When a vacancy of In in bixbyite In2O3 (Ia-3) (charge +2, spin 3/2, on the In site with 6 O at a mean 2.19 Å, about C2 symmetry, nucleus: In with 6 O at 2.15 to 2.24 Å, 4.79 Å from the atom with the most spin) is calculated with HSE06 (remark: a lower, rearranged state exists; the state is in doubt; the ground state is unsure; the isotropic part lacks core polarization), the principal ¹¹⁵In hyperfine value (smallest in size) is -5.29 MHz, the principal ¹¹⁵In hyperfine value (middle in size) is -5.47 MHz and the principal ¹¹⁵In hyperfine value (largest in size) is -5.79 MHz.